[DFT (PBEsol)] rhombohedral Ag₄Al₃ (R3, rhombohedral): bulk modulus B = 107 GPa
[DFT (PBEsol)] monoclinic La₆SbTe₃S₂ (C2/m, monoclinic): bulk modulus B = 67 GPa
[DFT (PBEsol)] tetragonal Ga₂SiSe (I4̄2d, tetragonal): bulk modulus B = 63 GPa
[PET-OMat-S (machine-learned potential)] tetragonal Fe₂Co₂Pd (I4/mmm, tetragonal): bulk modulus B = 169 GPa
[MACE-MPA-0 (machine-learned potential)] Pt3NiAl4 (P4/mmm) (remark: doubtful: it relaxed to a cell whose proportions differ from the given one's by over 8%): bulk modulus B = 202 GPa
[MACE-MPA-0 (machine-learned potential)] tetragonal TaTiRu₄Rh₂Al₄ (I4mm, tetragonal): bulk modulus B = 212 GPa
[PET-MAD-S 1.6 (machine-learned potential)] monoclinic LuGaC (P2₁/m, monoclinic): bulk modulus B = 110 GPa
[r2SCAN meta-GGA] tetragonal CaPbS₂ (P4/mmm, tetragonal): bulk modulus B = 59 GPa
[DFT (PBEsol)] rhombohedral SrLa₂ZrO₆ (R3, rhombohedral): bulk modulus B = 110 GPa
[MACE-MPA-0 (machine-learned potential)] V4Ru8Ga3Si (Pmmm): bulk modulus B = 254 GPa
[PET-OMAD-S+D3(BJ) (machine-learned potential)] monoclinic HfZrH₄S₄ (C2/m, monoclinic): bulk modulus B = 18 GPa
[PET-OMat-S (machine-learned potential)] tetragonal VCrFe₄Pt₁₈ (I4/mmm, tetragonal) (remark: not the ground state): bulk modulus B = 201 GPa
[PET-OMat-S (machine-learned potential)] monoclinic Li₃CeBiAs (C2/m, monoclinic): bulk modulus B = 40 GPa
[PET-MAD-S 1.6 (machine-learned potential)] Ba2PbF6 (Immm): bulk modulus B = 66 GPa
[r2SCAN meta-GGA] cubic Ti₄Co₃IrAs₄ (P4̄3m, cubic): bulk modulus B = 179 GPa
[PET-MAD-S 1.6 (machine-learned potential)] monoclinic Pd₃Ag₂Hg₂ (C2/c, monoclinic): bulk modulus B = 117 GPa
[r2SCAN meta-GGA] orthorhombic FeSN (Pmn2₁, orthorhombic): bulk modulus B = 197 GPa
[PET-OMat-S+D3(BJ) (machine-learned potential)] K2AgAuS2 (C2/m): bulk modulus B = 22 GPa
[PET-OMat-S (machine-learned potential)] tetragonal Mn₃Au₄ (I4/mmm, tetragonal) (remark: not the ground state): bulk modulus B = 100 GPa
[Stillinger-Weber (force field)] orthorhombic ordered Cd₀.₈Hg₀.₂S (Imm2, orthorhombic): bulk modulus B = 62 GPa
[r2SCAN meta-GGA] orthorhombic Fr₃KBr₄ (Cmmm, orthorhombic): bulk modulus B = 12 GPa
[EAM (force field)] tetragonal ZrCoCu₂ (I4/mmm, tetragonal) (remark: doubtful: it relaxed to a cell whose proportions differ from the given one's by over 8%): bulk modulus B = 134 GPa
[SevenNet-l3i5 (machine-learned potential)] W2Mo9 (C2/m): bulk modulus B = 277 GPa
[DFT (PBEsol)] monoclinic Hf₃Ni₂Si₄ (C2/m, monoclinic): bulk modulus B = 176 GPa